Crystal, Symmetry, System, Method, Remark, ΔE vs. lowest-energy terrace site [eV]
Cu, Fm-3m, "adsorbed atomic Cl on the (111) surface, unreconstructed, with the B step (close-packed, with a triangular microfacet), on the vicinal (332) surface with terraces 11.7 Å wide, one Cl per 7.6 Å of step, with Cl at the step, bonded to 2 Cu of the step's edge", RPBE on rescaled PBEsol geometries, not checked against measurements, -0.35